Simulation summary

Q: What does r2SCAN give for hexagonal NbGe6 (P6/mmm)?
A: The net spin moment is 0.00 Bohr magnetons per atom.